DFT results

GeBiInTe4, sheet, -1.2% uniaxial strain along a shortest lattice vector; HSE06 hybrid DFT (remark: doubtful: the cells may differ in a second way, such as a distortion that only some of them made, so their differences needn't come from the stated change); calculated lowest direct band-gap energy E_dir 1.036 eV